Crystal & Case & Theory & Remark & Result \\
\hline
surface reaction AlCl* ⟶ Al* + Cl* on the Al/Ni-terminated NiAl(110) slab & - & rev-vdW-DF2 & this method missed its lab check; the saddle has no imaginary mode on a rigid slab & activation barrier from the adsorbed reactant 1.11 eV; energy of the transition state relative to the gas-phase reactant -1.22 eV \\
the reaction cyclo[C(CH2CH3)(SiH3)CHCHCHCH]* → (EtCp)* + SiH3* on Si-terminated CoSi2(111) & - & RPBE//rev-vdW-DF2 & the reactant is unbound in this method, so this means little & activation barrier from the adsorbed reactant 0.83 eV \\
elementary step AlHCl* + * → AlCl* + H* on Ru(0001) & - & RPBE//rev-vdW-DF2 & - & activation barrier from the adsorbed reactant 0.05 eV \\
Mo(NH$_{2}$)Br$_{4}$* decomposition to Mo(NH$_{2}$)Br$_{3}$* + Br* over Mo/N-terminated β-Mo$_{2}$N(001) & - & RPBE//rev-vdW-DF2 & - & activation barrier from the adsorbed reactant 0.15 eV \\
dissociation of SiBr$_{3}$* into SiBr$_{2}$* and Br* on Si-terminated hexagonal MoSi$_{2}$(10$\bar{1}$1) & - & RPBE//rev-vdW-DF2 & the surface itself rearranges & activation barrier from the adsorbed reactant 0.10 eV \\
elementary step RhCl$_{2}$* + * → RhCl* + Cl* on Rh(211) & - & RPBE//rev-vdW-DF2 & - & activation barrier from the adsorbed reactant 0.11 eV \\
N$_{2}$(a) → 2 N(a) over Mo(110) predosed with F to 10.7 atoms/nm² & surface cell area 1.12 nm² & rev-vdW-DF2 & this method missed its lab check on clean surfaces' barriers; the layer rearranges into a higher form than its reference, and a lower one may exist; the layer has a lower arrangement that the search missed & activation barrier from the adsorbed reactant 0.80 eV; reverse activation barrier from the separately adsorbed products 2.76 eV \\
CHNH$_{2}$(a) → NH$_{2}$(a) + CH(a), CoSi(100), Co/Si termination & - & rev-vdW-DF2 & this method missed its lab check & activation barrier from the adsorbed reactant 1.35 eV \\
dissociation of adsorbed Ru(CO)$_{2}$ into adsorbed Ru(CO) and CO on the Al-terminated RuAl(100) surface & - & optB88-vdW//rev-vdW-DF2 & the same calculation in rev-vdW-DF2 missed its lab check & activation barrier from the adsorbed reactant 1.98 eV \\
SiH$_{3}$Cl* → SiH$_{2}$Cl* + H* on Si-terminated C54-TiSi$_{2}$(111) (8.8 preadsorbed Si/nm²) & surface cell area 1.36 nm² & RPBE//rev-vdW-DF2 & the reactant is unbound in this method, so this means little & activation barrier from the adsorbed reactant 1.09 eV \\
the reaction Al(CH3)2Cl* → Al(CH3)2* + Cl* on Al-terminated θ-CuAl2(001) precovered with 10.9 N per nm² & 1.46 nm² cell & RPBE//rev-vdW-DF2 & the surface itself rearranges; may include a further rebuilding of the surface & activation barrier from the adsorbed reactant 0.85 eV; reverse activation barrier from the separately adsorbed products 0.05 eV \\
surface reaction Al(N(CH$_{3}$)$_{2}$)2(ads) → Al(N(CH$_{3}$)$_{2}$)(ads) + N(CH$_{3}$)$_{2}$(ads) on CoAl(110) with Al/Co termination & - & optB88-vdW//rev-vdW-DF2 & the same calculation in rev-vdW-DF2 missed its lab check & activation barrier from the adsorbed reactant 0.65 eV \\
reaction AlH(acac)* → Al(acac)* + H* on Ni(111) & acac: acetylacetonate & optB88-vdW//rev-vdW-DF2 & the same calculation in rev-vdW-DF2 missed its lab check & activation barrier from the adsorbed reactant 0.05 eV \\
the reaction CH3CHCHN(CH3)CH3* → N(CH3)2* + CH3CHCH* on Ni/Si-terminated NiSi(111) & - & r²SCAN+rVV10//rev-vdW-DF2 & the same calculation in rev-vdW-DF2 missed its lab check & activation barrier from the adsorbed reactant 0.95 eV; energy of the transition state relative to the gas-phase reactant -1.43 eV \\
*Al(C$_{2}$H$_{5}$)$_{3}$Cl → *Al(C$_{2}$H$_{5}$)$_{3}$ + *Cl on the Al/Rh-terminated RhAl(110) facet & - & rev-vdW-DF2 & this method missed its lab check; the barrier may be too low, as DFT didn't follow the whole path & activation barrier from the adsorbed reactant 0.36 eV \\
elementary step CH$_{3}$C(O)CHCHCHCH* + * → CH$_{3}$C(O)CHCCHCH* + H* on Ir(111) & - & RPBE//rev-vdW-DF2 & - & activation barrier from the adsorbed reactant 0.50 eV \\
Br atom transfer from adsorbed AlHBr to the Al-terminated Al$_{3}$Ta(110) surface, leaving AlH* & - & rev-vdW-DF2 & this method missed its lab check & activation barrier from the adsorbed reactant 0.46 eV \\
CH$_{3}$NH_ads → CH$_{3}$_ads + NH_ads on ScSi(010) (Sc/Si-term., c < a < b) & - & optB88-vdW//rev-vdW-DF2 & the same calculation in rev-vdW-DF2 missed its lab check & activation barrier from the adsorbed reactant 1.82 eV \\
the reaction COH* → OH* + C* on Ni-terminated δ-Ni2Si(100) (axes b < a < c) & - & optB88-vdW//rev-vdW-DF2 & the same calculation in rev-vdW-DF2 missed its lab check & activation barrier from the adsorbed reactant 1.11 eV \\
reaction Ti(CH3)2(Cp)* → Ti(CH3)(Cp)* + CH3* on N/Ti-terminated TiN(100) & - & rev-vdW-DF2 & this method missed its lab check & activation barrier from the adsorbed reactant 1.17 eV \\
the reaction CH2NH2* → CH2* + NH2* on Si-terminated Mo3Si(110) & - & optB88-vdW//rev-vdW-DF2 & the same calculation in rev-vdW-DF2 missed its lab check & activation barrier from the adsorbed reactant 1.19 eV \\
elementary step CF$_{3}$C(O)CC(CF)O* + * → CF$_{2}$C(O)CC(CF)O* + F* on Cu(111) & - & rev-vdW-DF2 & this method missed its lab check & activation barrier from the adsorbed reactant 0.79 eV \\
reaction Ta((CH3)3CN)(N(CH3)2)2(NH)* → Ta((CH3)3CN)(HN(CH3)2)(N(CH3)2)N* on N-terminated ε-TaN(10-11) & - & RPBE//rev-vdW-DF2 & - & activation barrier from the adsorbed reactant 1.18 eV \\
reaction star-C4* → CCC* + C* on Al-terminated γ-TiAl(110) & star-C4: three bare carbon atoms around a fourth & r²SCAN+rVV10//rev-vdW-DF2 & the same calculation in rev-vdW-DF2 missed its lab check; the slab's lower magnetic state isn't used & activation barrier from the adsorbed reactant 1.15 eV \\